[r2SCAN+rVV10] trigonal PtSe2(0001) on monoclinic Ta2O5(110), coincidence cell 3: shortest distance across = 2.80 Å, interface dipole = -0.698 eV